Calculated properties

ordered Hf0.2Zr0.8N [R-3m]; DFT (PBE); electronic density of states near the Fermi level (within about 0.4 eV) 0.333 states/eV per atom
CoNiSi4 [Pmmn]; revPBE; electronic density of states near the Fermi level (within about 0.4 eV) 0.201 states/eV per atom
HfZrVN3 [P3m1], titanium-on-zirconium substitution, 1 out of 4; SCAN (remark: doubtful: the cells may differ in a second way, such as a distortion that only some of them made, so their differences needn't come from the stated change); electronic density of states near the Fermi level (within about 0.4 eV) 0.421 states/eV per atom
NbGe3 [Pm-3n]; r2SCAN meta-GGA; electronic density of states near the Fermi level (within about 0.4 eV) 0.880 states/eV per atom